{"compound": "β-Si3N4(0001) with 6.0 OH and 6.0 NH per nm²", "system": "surface N atom (bonded to 2 H and 2 Si; donating 2 H bonds to O; 1.3 Å below the adsorbate-free surface's top heavy atom) beside intact adsorbed BF3, coverage 0.67 per nm²", "method": "r2SCAN on r2SCAN+rVV10 geometries", "remark": "the surface is metastable, as it has a lower form; a bond of the surface opens", "Bader effective charge of nitrogen in the ground state [e]": -1.82, "final-state partial charge on N from Bader analysis, including the charge of the core hole [e]": -1.59}
{"compound": "clean NiSi(010) (Pnma setting, b the shortest axis)", "system": "N atom (in C6H18N3Sn; bonded to 2 C and Sn) of reacted Sn(NMe2)4 (split into C6H18N3Sn (on Ni and Si) and C2H6N (on Si)), adsorbed at an areal density of 0.44/nm²", "method": "r2SCAN on r2SCAN+rVV10 geometries", "remark": "the thin slab distorts; the surface is metastable, as it has a lower form; other products may be lower", "Bader effective charge of nitrogen in the ground state [e]": -1.27}
{"compound": "Si(100)-(2×1) slab with one OH at the same end of every dimer in a row and one H at the opposite end", "system": "N atom (bonded to 2 C and Al; one of 2 alike) of intact adsorbed Al(NMe2)3, adsorbed at an areal density of 0.85/nm²", "method": "r2SCAN on r2SCAN+rVV10 geometries", "remark": "the surface is metastable, as it has a lower form; at best metastable, as a reacted form is lower", "Bader effective charge of nitrogen in the ground state [e]": -1.53, "final-state partial charge on N from Bader analysis, including the charge of the core hole [e]": -1.30, "adsorbate Bader electron gain in the core-hole state (overstates charge transfer)": 0.10, "initial-state N 1s CLS range over like atoms (max − min) [eV]": 0.06}
{"compound": "pristine Cu(111)", "system": "N atom (bonded to 2 C and Ge, and to Cu of the surface) of intact adsorbed Ge(NMe2)4, adsorbed at an areal density of 1.14/nm²", "method": "r2SCAN on r2SCAN+rVV10 geometries", "Bader effective charge of nitrogen in the ground state [e]": -1.21}
{"compound": "θ-TaN(0001), with a full layer of NH in the places of the next N", "system": "surface N atom (bonded to H and 3 Ta, and to Hf of the adsorbate; 0.1 Å above the adsorbate-free surface's top heavy atom; one of 2 alike) beside the adsorbed product of the step N-H* + Hf(NMe2)4 → N-Hf(NMe2)3* + HNMe2, adsorbed at an areal density of 1.12/nm²", "method": "r2SCAN on r2SCAN+rVV10 geometries", "remark": "an idealized termination; the program warned about the relaxation's electronic state; the product may have lower forms", "Bader effective charge of nitrogen in the ground state [e]": -1.53, "final-state partial charge on N from Bader analysis, including the charge of the core hole [e]": -1.36, "initial-state N 1s CLS range over like atoms (max − min) [eV]": 0.08}
{"compound": "monoclinic zirconium(IV) oxide", "system": "N at the O position paired with Ge at the Zr position (N(O)–Ge(Zr)), charge +3, on the O site with 3 Zr at 2.05 to 2.16 Å, atom: N with 2 O at 1.40 to 1.45 Å, 1 Ge at 1.89 Å and 1 Zr at 2.50 Å, part of the defect", "method": "r2SCAN", "ground-state partial charge on nitrogen from Bader analysis [e]": -0.20}
{"compound": "aminated (001) surface of monoclinic HfO2 with 3.8 bridging NH2 and 3.8 bridging OH groups per nm²", "system": "surface N atom (bonded to 3 H and Hf; 1.0 Å above the adsorbate-free surface's top heavy atom) beside reacted H2O (split into OH (on Hf) and H (on N)), adsorbed at an areal density of 0.95/nm²", "method": "r2SCAN on r2SCAN+rVV10 geometries", "remark": "the surface is metastable, as it has a lower form; other products may be lower", "Bader effective charge of nitrogen in the ground state [e]": -1.28, "final-state partial charge on N from Bader analysis, including the charge of the core hole [e]": -1.28}
{"compound": "wurtzite GaN", "space_group": "P63mc", "system": "Sc on Ga's site next to interstitial F, charge -1, atom: N with 3 Ga at 1.90 to 1.97 Å and 1 Sc at 2.11 Å, 2.1 Å from the defect", "method": "r2SCAN", "ground-state partial charge on nitrogen from Bader analysis [e]": -1.66, "N Bader charge variation ΔQ with respect to the perfect lattice [e]": -0.05}
{"compound": "unpassivated diamond (100) 2×1 with symmetric dimers", "system": "N atom (in C8H23HfN4; bonded to 2 C and Hf; N-C 1.45 Å, N-Hf 2.03 Å) of reacted Hf(NMe2)4 (split into C8H23HfN4 (on C) and H (on C)), adsorbed at an areal density of 0.99/nm²", "method": "r2SCAN on r2SCAN+rVV10 geometries", "remark": "other products may be lower", "Bader effective charge of nitrogen in the ground state [e]": -1.28, "final-state partial charge on N from Bader analysis, including the charge of the core hole [e]": -1.21, "adsorbate Bader electron gain in the core-hole state (overstates charge transfer)": 0.23}
{"compound": "h-BN", "space_group": "P63/mmc", "system": "C on B's site next to N on B's site, at the measured lattice, charge -1, atom: N with 2 N at 1.45 to 1.46 Å, part of the defect", "method": "r2SCAN", "ground-state partial charge on nitrogen from Bader analysis [e]": -0.29, "N Bader charge variation ΔQ with respect to the perfect lattice [e]": 1.93}
{"compound": "wurtzite AlN", "space_group": "P63mc", "system": "Ge on Al's site next to Si on Al's site, charge -2", "method": "r2SCAN", "Bader charge of one N atom 1.5 Å from the defect center [e]": -2.34, "Bader charge of one N atom 2.1 Å from the defect center [e]": -2.40, "Bader charge of one N atom 2.4 Å from the defect center [e]": -2.24, "Bader charge of one N atom 2.5 Å from the defect center [e]": -2.24, "q_Bader(N) averaged over 2 atoms 3.2 Å from the defect center [e]": -2.41, "Bader charge of one Al atom 3.8 Å from the defect center [e]": 2.40}
{"compound": "(101) surface of α-cristobalite SiO2 with a single-silanol density of 4.9 nm⁻²", "system": "N atom (in a molecule with no bond to the surface; bonded to N and 2 C; accepting an H bond from O) of intact adsorbed Me2NNH2, adsorbed at an areal density of 0.61/nm²", "method": "r2SCAN on r2SCAN+rVV10 geometries", "Bader effective charge of nitrogen in the ground state [e]": -0.79, "final-state partial charge on N from Bader analysis, including the charge of the core hole [e]": -0.85, "adsorbate Bader electron gain in the core-hole state (overstates charge transfer)": 0.11}